Simulation summary

silicon, cobalt interstitial defect next to zinc at a substitutional site, lowest formation energy configuration for each q by HSE => change in formation energy at a hydrostatic volume change of -1.5% (charge -1, Fermi level at the valence band top) 46 meV, change in formation energy at a hydrostatic volume change of +1.5% (charge -1, Fermi level at the valence band top) -47 meV, change in formation energy at -2% biaxial strain in the (001) plane in the most favourable orientation (charge -1, Fermi level at the valence band top) -27 meV, change in formation energy at +2% biaxial strain in the (001) plane in the most favourable orientation (charge -1, Fermi level at the valence band top) -256 meV, change in formation energy at -1% strain under uniaxial stress along [110] in the most favourable orientation (charge -1, Fermi level at the valence band top) -66 meV, change in formation energy at +1% strain under uniaxial stress along [110] in the most favourable orientation (charge -1, Fermi level at the valence band top) -67 meV
aluminum nitride, yttrium dopant on an aluminum site next to a titanium dopant on an aluminum site, lowest formation energy configuration for each q by HSE (remark: not checked against measurements) => change in formation energy at a hydrostatic volume change of -1.5% (charge 0) 334 meV, change in formation energy at a hydrostatic volume change of +1.5% (charge 0) -326 meV, change in formation energy at -2% biaxial strain in the (001) plane (charge 0) 908 meV, change in formation energy at +2% biaxial strain in the (001) plane (charge 0) -928 meV, change in formation energy at -1% strain under uniaxial stress along [100] in the most favourable orientation (charge 0) 154 meV, change in formation energy at +1% strain under uniaxial stress along [100] in the most favourable orientation (charge 0) -180 meV
rhombohedral LaAlO3 (R-3c), N on O's site next to a vacancy of O, in its lowest form at each charge by HSE (remark: rough, as the host's stress is far from linear; not checked against measurements) => change in formation energy at a hydrostatic volume change of -1.5% (charge -1, Fermi level at the valence band top) 24 meV, change in formation energy at a hydrostatic volume change of +1.5% (charge -1, Fermi level at the valence band top) -29 meV, change in formation energy at +2% biaxial strain in the (001) plane (charge -1, Fermi level at the valence band top) -141 meV, change in formation energy at -1% strain under uniaxial stress along [100] in the most favourable orientation (charge -1, Fermi level at the valence band top) -115 meV, change in formation energy at +1% strain under uniaxial stress along [100] in the most favourable orientation (charge -1, Fermi level at the valence band top) -74 meV
monoclinic hafnia, copper interstitial defect next to a scandium dopant on a hafnium site, lowest formation energy configuration for each q by HSE (remark: not checked against measurements) => change in formation energy at a hydrostatic volume change of -1.5% (charge 0) 100 meV, change in formation energy at a hydrostatic volume change of +1.5% (charge 0) -106 meV, change in formation energy at -2% biaxial strain in the (001) plane (charge 0) 166 meV, change in formation energy at +2% biaxial strain in the (001) plane (charge 0) -199 meV, change in formation energy at -1% strain under uniaxial stress along [100] (charge 0) 47 meV, change in formation energy at +1% strain under uniaxial stress along [100] (charge 0) -46 meV